First-principles data

crystal	space group	system	theory	result
Ba3SmRhO6	R-3c	-	DFT (r2SCAN)	volume 16.4 Å³ per atom
Co₂As (dicobalt arsenide)	P6̄2m, no. 189	-	DFT (r2SCAN)	absorption of a small sphere in water (400 to 700 nm) 13 μm²/μm³; absorption of a small sphere in water (700 to 1350 nm) 4.0 μm²/μm³
VMnRuSi	F-43m	99Ru Mössbauer spectrum	DFT (r2SCAN)	isomer shift against Ru metal (Ru) -0.15 mm/s; quadrupole coupling (Ru) 0.00 mm/s
CaLa₃Co₈P₈	P4/mmm, no. 123	-	DFT (r2SCAN)	magnetisation 0.10 T; spin polarisation at Fermi level 0.0 %
CuGeIrS4	Imma	-	r2SCAN with spin–orbit coupling	valence spin splitting 0.00 meV; valence spin splitting coefficient α 0.00 eV Å; conduction spin splitting 0.00 meV; conduction spin splitting coefficient α 0.00 eV Å
Pt₂RhS₆	C2/m, no. 12	-	r2SCAN+rVV10	interband ε2 (3 eV) 15; interband ε2 (5 eV) 4.6
V₅Se₂S₂	C2/m, no. 12	-	DFT (r2SCAN)	field gradient Vzz (Se) 4.16 ×10²¹ V/m²; field gradient's asymmetry (Se) 0.89; field gradient Vzz (S) 1.03 ×10²¹ V/m²; field gradient's asymmetry (S) 0.25; quadrupole coupling size (S) 1.73 MHz; highest NQR line (S) 0.872 MHz
K₅H₃Cl₂	C2/m, no. 12	-	hybrid DFT (HSE06)	calculated band gap 4.55 eV
SrPt₃	R3̄m, no. 166	-	DFT (r2SCAN)	formation energy -0.78 eV per atom
Sr2PdCuP2	P-6m2	-	DFT (r2SCAN)	nearest neighbours (Cu–P) 2.38 Å; nearest neighbours (Pd–P) 2.38 Å; nearest neighbours (Sr–Cu) 3.23 Å
Sr₂Au₄Ga₃Sb	P4̄m2, no. 115	-	DFT (r2SCAN)	wavelength (dip in reflectance) 410 nm; reflectance (dip in reflectance) 45 %
Y₃In₄	Immm, no. 71	-	DFT (r2SCAN)	volume 26.5 Å³ per atom
YFeNiP₂	I4̄m2, no. 119	-	DFT (r2SCAN)	shear modulus 98.4 GPa; Young's modulus 240 GPa; Poisson ratio 0.22; density 6.26 g/cm³; hydrostatic bulk modulus 142 GPa; universal anisotropy index 0.17
MgRhZn₄	F4̄3m, no. 216	-	DFT (r2SCAN)	volume 14.2 Å³ per atom
C26H18I2N2Pd	P-1	-	r2SCAN+rVV10	electron mass (at 15° from [101]) 3.0 m_e; electron mass (at 7° from [10−1]) 4.5 m_e; electron mass (at 14° from the normal to the ac plane) 5.3 m_e
Y₅Ag₂Sb	I4/mcm, no. 140	-	DFT (r2SCAN)	volume 26.9 Å³ per atom
LaPt3	R-3m	-	DFT (r2SCAN)	electrons per atom (filled shells, La 5d) 2.1; band centre from the Fermi level (filled shells, La 5d) -3.40 eV; electrons per atom (filled shells, La 4f) 0.2; band centre from the Fermi level (filled shells, La 4f) -2.46 eV; electrons per atom (filled shells, Pt 5d) 8.9; band centre from the Fermi level (filled shells, Pt 5d) -3.38 eV
DyV6Sn6	P6/mmm	-	DFT (r2SCAN)	electrons per atom (filled shells, Sn 5p) 2.9; band centre from the Fermi level (filled shells, Sn 5p) -2.98 eV
Li₃AsO₄·8H₂O	P1, no. 1	-	r2SCAN+rVV10	volume 8.5 Å³ per atom
Mg₂FeGa₃	Cmcm, no. 63	-	DFT (r2SCAN)	electrons per atom (filled shells, Fe 3d) 6.9; band centre from the Fermi level (filled shells, Fe 3d) -2.49 eV; electrons per atom (filled shells, Ga 4s) 1.2; band centre from the Fermi level (filled shells, Ga 4s) -6.84 eV; electrons per atom (filled shells, Ga 4p) 2.8; band centre from the Fermi level (filled shells, Ga 4p) -3.84 eV
Na₃CrNp₂S₆	C2/m, no. 12	-	DFT (r2SCAN)	energy above hull 55 meV/atom; cohesive energy 4.42 eV/atom; density 4.91 g/cm³; formation energy with spin-orbit coupling -1.625 eV/atom
TlCrMo₂O₈	P3̄m1, no. 164	-	r2SCAN+U	distance to the next valence band of its spin 0.04 eV
Ba₂Mg₁₅In₂	R3̄m, no. 166	-	DFT (r2SCAN)	states at the Fermi level per eV per atom of its element (Ba 5d) 0.75; states at the Fermi level per eV per atom of its element (In 5s) 0.020; states at the Fermi level per eV per atom of its element (In 5p) 0.29
Rb₄AuBr₇	C2/m, no. 12	-	r2SCAN+rVV10	interband ε2 (0.5 eV) 0.30; interband ε2 (0.75 eV) 0.05; interband ε2 (1 eV) 0.02; interband ε2 (1.25 eV) 0.03; interband ε2 (1.5 eV) 0.27; interband ε2 (2 eV) 0.50